Computed values

According to hybrid DFT (HSE06), the (C(O) + Ta(Hf)) complex in HfO2 (space group Pca2_1) (charge 0, spin 1/2, on the O site with 3 Hf at a mean 2.10 Å, about C1 symmetry, nucleus: Ta with 1 C at 1.96 Å and 6 O at 2.04 to 2.25 Å, part of the defect, 1.96 Å from the atom with the most spin) (remark: transition-metal guests' couplings missed their lab check; this charge is never the stable one; the electron may be partly the host's own; the orbital term is left out, and may be large; the isotropic part lacks core polarization; in a test radical the isotropic part was over 25% off the all-electron value) has an A_dip(¹⁸¹Ta) (A∥ = A_iso + 2A_dip) of -12.3 MHz.